First-principles data

MnCo2In3 [P4/mmm] by MACE-MPA-0 (machine-learned potential) → elastic constant C44 70.25 GPa, Poisson's ratio (Hill average) 0.327, longitudinal speed of sound in a polycrystal 4.226 km/s, transverse speed of sound in a polycrystal 2.142 km/s, elastic Debye temperature 283.0 K
NSc2TiZn [#123], -4.5% [001] uniaxial strain by r²SCAN → volume 15.4 Å³ per atom
Au2Pb [#225] by BLYP (remark: doubtful: the cell is unstable against strain in DFT) → elastic constant C11 26.69 GPa, elastic constant C12 45.18 GPa, elastic constant C44 -32.17 GPa
brookite (O2Ti), under +5.4% shear between [001] and [100] by r²SCAN → mean distance to the nearest neighbour 1.887 Å, shortest distance from Ti to its first shell of neighbours 1.858 Å, longest distance from Ti to its first shell of neighbours 2.092 Å
Sn6GeSi5 [P3m1] by r²SCAN → volume 27.4 Å³ per atom
Au3Ni8Pd [#187] by PBEsol+DMFT → calculated band gap 0.00 eV
S2Sb2Se [#166] by SCAN+rVV10 → mean electron mass 0.19 electron masses
O6Pb2SnZr [#6] by GGA-PBEsol → calculated smallest direct gap 2.582 eV
CuF6Rh [#148] by GGA-PBEsol → net moment 0.25 μB per atom
Ge4P4Ru [#1] by AM05 (remark: doubtful: it includes the strain energy of another functional's geometry) → energy of formation -0.25 eV per atom
FePtSc4 [#123] by DFT-LDA → density of states within about 0.2 eV of the Fermi level 1.018 states/eV per atom
Mo3S4Se2 [#8], ε_biax = -1.5% in the (001) plane by OFR2 (remark: doubtful) → mean electron mass 0.62 electron masses